Calculated properties

compound  functional  remark  log10 of an upper bound on the high-pressure rate constant in s⁻¹ (200 °C)  log10 of an upper bound on the high-pressure rate constant in s⁻¹ (300 °C)  log10 of an upper bound on the high-pressure rate constant in s⁻¹ (400 °C)
the gas-phase reaction LiEt → Li + Et  a collision-limit estimate on PBE0-D3(BJ)  not checked against measurements  0.4  3.2  5.1
gas-phase reaction Fe(PF3)4 → Fe(PF3)3 + PF3  a collision-limit estimate on ωB97M-V//PBE0-D3(BJ)  not checked against measurements  4.6  7.1  8.9